Task: estimate the r2SCAN on HSE06 geometries result for Na on Al's site in wurtzite AlN (space group P63mc) (charge -1, spin 1/2, about Cs symmetry, nucleus: Na with 4 N at 2.17 to 2.22 Å, part of the defect, 2.22 Å from the atom with the most spin) (remark: the isotropic part lacks core polarization).
Answer: ²³Na isotropic hyperfine coupling constant -19.1 MHz and anisotropic HFCC b for Na-23 (A_parallel = a + 2b) 12.5 MHz